With r2SCAN + spin-orbit coupling, we obtain for negative charge carriers (e⁻) in orthorhombic Sr2CaP4 (#43) (remark: The undoped crystal's own electrons and holes change the coefficient by 10 μV/K or more up to 10¹⁸ per cm³ at 900 K, and the second set's often at heavier doping and lower temperature too. Those values hang on the gap, and on giving electrons and holes the same relaxation time. r2SCAN usually makes a gap too narrow. HSE06 gives these bands a gap of 1.50 eV) a largest ratio of power factor to scattering time at 300 K of 11 ×10¹⁰ W/(m K² s), a largest ratio of power factor to scattering time at 600 K of 28 ×10¹⁰ W/(m K² s) and a largest ratio of power factor to scattering time at 900 K of 41 ×10¹⁰ W/(m K² s).
With HSE06 + spin-orbit coupling, we obtain for hole carriers in orthorhombic Ba2AgSi3 (#70) a largest ratio of power factor to scattering time at 300 K of 12 ×10¹⁰ W/(m K² s), a largest ratio of power factor to scattering time at 600 K of 18 ×10¹⁰ W/(m K² s) and a largest ratio of power factor to scattering time at 900 K of 15 ×10¹⁰ W/(m K² s).
Calculations on holes in Mg3BiN (Pm-3m) with r2SCAN + spin-orbit coupling (remark: The undoped crystal's own electrons and holes change the coefficient by 10 μV/K or more up to 10¹⁸ per cm³ at 900 K, and the second set's often at heavier doping and lower temperature too. Those values hang on the gap, and on giving electrons and holes the same relaxation time. r2SCAN usually makes a gap too narrow. HSE06 gives these bands a gap of 0.80 eV) yield a largest ratio of power factor to scattering time at 300 K of 4.7 ×10¹⁰ W/(m K² s), a largest ratio of power factor to scattering time at 600 K of 12 ×10¹⁰ W/(m K² s) and a largest ratio of power factor to scattering time at 900 K of 25 ×10¹⁰ W/(m K² s).
Calculations on hole carriers in ilmenite-type silver bismuthate with r2SCAN + spin-orbit coupling (remark: The undoped crystal's own electrons and holes change the coefficient by 10 μV/K or more up to 10²¹ per cm³ at 300 K, up to 10²¹ at 600 K and up to 10²¹ at 900 K, and the second set's often at heavier doping and lower temperature too. Those values, of which some even have their sign reversed, hang on the overlap, and on giving electrons and holes the same relaxation time. r2SCAN can close a real gap. HSE06 gives these bands no gap) yield a largest ratio of power factor to scattering time at 300 K of 4.1 ×10¹⁰ W/(m K² s).
With HSE06 + spin-orbit coupling, we obtain for negative charge carriers (e⁻) in monoclinic Ag2HgGeSe3S (#8) a largest ratio of power factor to scattering time at 300 K of 1.4 ×10¹⁰ W/(m K² s), a largest ratio of power factor to scattering time at 600 K of 3.8 ×10¹⁰ W/(m K² s) and a largest ratio of power factor to scattering time at 900 K of 8.4 ×10¹⁰ W/(m K² s).
Calculations on electrons in BiCuO3 (Pnma) with HSE06 + spin-orbit coupling yield a largest ratio of power factor to scattering time at 300 K of 15 ×10¹⁰ W/(m K² s), a largest ratio of power factor to scattering time at 600 K of 31 ×10¹⁰ W/(m K² s) and a largest ratio of power factor to scattering time at 900 K of 40 ×10¹⁰ W/(m K² s).
With HSE06 + spin-orbit coupling, we obtain for negative charge carriers (e⁻) in tetragonal Ba3Hf2O5S2 (#139) a (S²σ/τ)_max at T = 600 K subject to abs(S) ≥ 100 μV/K of 21 ×10¹⁰ W/(m K² s).
With r2SCAN + spin-orbit coupling, we obtain for hole carriers in orthorhombic Ge5Te4S (#44) (remark: The undoped crystal's own electrons and holes change the coefficient by 10 μV/K or more up to 10¹⁹ per cm³ at 600 K and up to 10¹⁹ at 900 K, and the second set's often at heavier doping and lower temperature too. Those values hang on the gap, and on giving electrons and holes the same relaxation time. r2SCAN usually makes a gap too narrow. HSE06 gives these bands a gap of 0.47 eV) a (S²σ/τ)_max at T = 300 K subject to abs(S) ≥ 100 μV/K of 7.1 ×10¹⁰ W/(m K² s).
With r2SCAN + spin-orbit coupling, we obtain for holes in Bi3AsSe3 (P21/m) (remark: The undoped crystal's own electrons and holes change the coefficient by 10 μV/K or more up to 10¹⁹ per cm³ at 300 K, up to 10²⁰ at 600 K and up to 10²⁰ at 900 K, and the second set's often at heavier doping and lower temperature too. Those values, of which some even have their sign reversed, hang on the gap, and on giving electrons and holes the same relaxation time. r2SCAN usually makes a gap too narrow. HSE06 gives these bands a gap of 0.04 eV) a (S²σ/τ)_max at T = 300 K subject to abs(S) ≥ 100 μV/K of 6.3 ×10¹⁰ W/(m K² s) and a (S²σ/τ)_max at T = 600 K subject to abs(S) ≥ 100 μV/K of 28 ×10¹⁰ W/(m K² s).
Calculations on electrons in wurtzite CdSe (P63mc) with r2SCAN + spin-orbit coupling yield a largest ratio of power factor to scattering time at 300 K of 1.2 ×10¹⁰ W/(m K² s), a largest ratio of power factor to scattering time at 600 K of 3.4 ×10¹⁰ W/(m K² s) and a largest ratio of power factor to scattering time at 900 K of 6.2 ×10¹⁰ W/(m K² s).
Calculations on electrons in SrSnS2 (P21/c) with r2SCAN + spin-orbit coupling yield a (S²σ/τ)_max at T = 300 K subject to abs(S) ≥ 100 μV/K of 9.2 ×10¹⁰ W/(m K² s).
With r2SCAN + spin-orbit coupling, we obtain for electrons in SrV2O2F8 (C2/m) (remark: The electrons are so heavy that they may hop rather than move in bands, which the calculation assumes) a largest ratio of power factor to scattering time at 300 K of 5.7 ×10¹⁰ W/(m K² s), a largest ratio of power factor to scattering time at 600 K of 4.2 ×10¹⁰ W/(m K² s) and a largest ratio of power factor to scattering time at 900 K of 3.0 ×10¹⁰ W/(m K² s).
With HSE06 + spin-orbit coupling, we obtain for holes in LuBi2O4I (P4/mmm) a largest ratio of power factor to scattering time at 300 K of 18 ×10¹⁰ W/(m K² s), a largest ratio of power factor to scattering time at 600 K of 34 ×10¹⁰ W/(m K² s) and a largest ratio of power factor to scattering time at 900 K of 50 ×10¹⁰ W/(m K² s).
With r2SCAN + spin-orbit coupling, we obtain for holes in Mg3BN3 (P4/mmm) (remark: The undoped crystal's own electrons and holes change the coefficient by 10 μV/K or more up to 10¹⁸ per cm³ at 600 K and up to 10¹⁹ at 900 K, and the second set's often at heavier doping and lower temperature too. Those values, of which some even have their sign reversed, hang on the gap, and on giving electrons and holes the same relaxation time. r2SCAN usually makes a gap too narrow. HSE06 gives these bands a gap of 1.26 eV) a largest ratio of power factor to scattering time at 300 K of 46 ×10¹⁰ W/(m K² s), a largest ratio of power factor to scattering time at 600 K of 99 ×10¹⁰ W/(m K² s) and a largest ratio of power factor to scattering time at 900 K of 130 ×10¹⁰ W/(m K² s).
With r2SCAN + spin-orbit coupling, we obtain for negative charge carriers (e⁻) in rhombohedral magnesium telluride (#160) a (S²σ/τ)_max at T = 300 K subject to abs(S) ≥ 100 μV/K of 1.8 ×10¹⁰ W/(m K² s) and a (S²σ/τ)_max at T = 600 K subject to abs(S) ≥ 100 μV/K of 42 ×10¹⁰ W/(m K² s).
Calculations on holes in CdSnF6 (R-3) with HSE06 + spin-orbit coupling yield a largest ratio of power factor to scattering time at 300 K of 34 ×10¹⁰ W/(m K² s), a largest ratio of power factor to scattering time at 600 K of 43 ×10¹⁰ W/(m K² s) and a largest ratio of power factor to scattering time at 900 K of 41 ×10¹⁰ W/(m K² s).
With HSE06 + spin-orbit coupling, we obtain for negative charge carriers (e⁻) in orthorhombic BaTiOF4 (#57) a largest ratio of power factor to scattering time at 300 K of 13 ×10¹⁰ W/(m K² s), a largest ratio of power factor to scattering time at 600 K of 14 ×10¹⁰ W/(m K² s) and a largest ratio of power factor to scattering time at 900 K of 13 ×10¹⁰ W/(m K² s).
With HSE06 + spin-orbit coupling, we obtain for electrons in HfSe3 (P21/m) a (S²σ/τ)_max at T = 600 K subject to abs(S) ≥ 100 μV/K of 56 ×10¹⁰ W/(m K² s).
Calculations on hole carriers in monoclinic BaPt(SO4)2 (#12) with HSE06 + spin-orbit coupling (remark: The holes are so heavy that they may hop rather than move in bands, which the calculation assumes) yield a largest ratio of power factor to scattering time at 300 K of 10 ×10¹⁰ W/(m K² s), a largest ratio of power factor to scattering time at 600 K of 10 ×10¹⁰ W/(m K² s) and a largest ratio of power factor to scattering time at 900 K of 9.7 ×10¹⁰ W/(m K² s).
Calculations on hole carriers in tetragonal Ag2GaAlSe4 (#82) with HSE06 + spin-orbit coupling yield a (S²σ/τ)_max at T = 300 K subject to abs(S) ≥ 100 μV/K of 9.4 ×10¹⁰ W/(m K² s).
With r2SCAN + spin-orbit coupling, we obtain for negative charge carriers (e⁻) in monoclinic Ca2GaNbO6 (#12) a largest ratio of power factor to scattering time at 300 K of 11 ×10¹⁰ W/(m K² s), a largest ratio of power factor to scattering time at 600 K of 26 ×10¹⁰ W/(m K² s) and a largest ratio of power factor to scattering time at 900 K of 32 ×10¹⁰ W/(m K² s).
With HSE06 + spin-orbit coupling, we obtain for negative charge carriers (e⁻) in α-molybdenum disilicide (#139) a largest ratio of power factor to scattering time at 300 K of 0.00018 ×10¹⁰ W/(m K² s), a largest ratio of power factor to scattering time at 600 K of 0.096 ×10¹⁰ W/(m K² s) and a largest ratio of power factor to scattering time at 900 K of 0.79 ×10¹⁰ W/(m K² s).
With r2SCAN + spin-orbit coupling, we obtain for electrons in ZnGe2F6 (C2/c) a largest ratio of power factor to scattering time at 300 K of 24 ×10¹⁰ W/(m K² s), a largest ratio of power factor to scattering time at 600 K of 38 ×10¹⁰ W/(m K² s) and a largest ratio of power factor to scattering time at 900 K of 41 ×10¹⁰ W/(m K² s).
With r2SCAN + spin-orbit coupling, we obtain for negative charge carriers (e⁻) in cubic cadmium indium sulfide (#227) a (S²σ/τ)_max at T = 600 K subject to abs(S) ≥ 100 μV/K of 4.2 ×10¹⁰ W/(m K² s) and a (S²σ/τ)_max at T = 900 K subject to abs(S) ≥ 100 μV/K of 8.6 ×10¹⁰ W/(m K² s).
Calculations on negative charge carriers (e⁻) in triclinic Al2Si4O10(O2) (#2) with r2SCAN + spin-orbit coupling (remark: The electrons are so heavy that they may hop rather than move in bands, which the calculation assumes) yield a largest ratio of power factor to scattering time at 300 K of 2.4 ×10¹⁰ W/(m K² s), a largest ratio of power factor to scattering time at 600 K of 1.6 ×10¹⁰ W/(m K² s) and a largest ratio of power factor to scattering time at 900 K of 1.2 ×10¹⁰ W/(m K² s).
Calculations on electrons in Ba4Sn3O10 (I4/mmm) with HSE06 + spin-orbit coupling yield a largest ratio of power factor to scattering time at 300 K of 2.7 ×10¹⁰ W/(m K² s), a largest ratio of power factor to scattering time at 600 K of 6.9 ×10¹⁰ W/(m K² s) and a largest ratio of power factor to scattering time at 900 K of 11 ×10¹⁰ W/(m K² s).
With HSE06 + spin-orbit coupling, we obtain for hole carriers in orthorhombic PbHfS3 (#62) a largest ratio of power factor to scattering time at 300 K of 6.0 ×10¹⁰ W/(m K² s), a largest ratio of power factor to scattering time at 600 K of 15 ×10¹⁰ W/(m K² s) and a largest ratio of power factor to scattering time at 900 K of 22 ×10¹⁰ W/(m K² s).
Calculations on hole carriers in orthorhombic ScInTe3 (#36) with HSE06 + spin-orbit coupling yield a largest ratio of power factor to scattering time at 300 K of 3.7 ×10¹⁰ W/(m K² s), a largest ratio of power factor to scattering time at 600 K of 11 ×10¹⁰ W/(m K² s) and a largest ratio of power factor to scattering time at 900 K of 19 ×10¹⁰ W/(m K² s).
With HSE06 + spin-orbit coupling, we obtain for hole carriers in cubic Ca6Ge2O (#225) a largest ratio of power factor to scattering time at 300 K of 15 ×10¹⁰ W/(m K² s), a largest ratio of power factor to scattering time at 600 K of 34 ×10¹⁰ W/(m K² s) and a largest ratio of power factor to scattering time at 900 K of 48 ×10¹⁰ W/(m K² s).
Calculations on hole carriers in tetragonal Th2N2Te (#139) with r2SCAN + spin-orbit coupling yield a (S²σ/τ)_max at T = 300 K subject to abs(S) ≥ 100 μV/K of 3.1 ×10¹⁰ W/(m K² s) and a (S²σ/τ)_max at T = 600 K subject to abs(S) ≥ 100 μV/K of 21 ×10¹⁰ W/(m K² s).
With r2SCAN + spin-orbit coupling, we obtain for negative charge carriers (e⁻) in triclinic BaAu2SnSe3S (#1) (remark: The undoped crystal's own electrons and holes change the coefficient by 10 μV/K or more up to 10¹⁸ per cm³ at 900 K, and the second set's often at heavier doping and lower temperature too. Those values hang on the gap, and on giving electrons and holes the same relaxation time. r2SCAN usually makes a gap too narrow. HSE06 gives these bands a gap of 1.29 eV) a largest ratio of power factor to scattering time at 300 K of 9.2 ×10¹⁰ W/(m K² s), a largest ratio of power factor to scattering time at 600 K of 19 ×10¹⁰ W/(m K² s) and a largest ratio of power factor to scattering time at 900 K of 24 ×10¹⁰ W/(m K² s).
Calculations on holes in Rb2Mg(H2P2O7)2·2H2O (P-1) with r2SCAN + spin-orbit coupling (remark: The holes are so heavy that they may hop rather than move in bands, which the calculation assumes) yield a largest ratio of power factor to scattering time at 300 K of 1.9 ×10¹⁰ W/(m K² s), a largest ratio of power factor to scattering time at 600 K of 1.8 ×10¹⁰ W/(m K² s) and a largest ratio of power factor to scattering time at 900 K of 1.8 ×10¹⁰ W/(m K² s).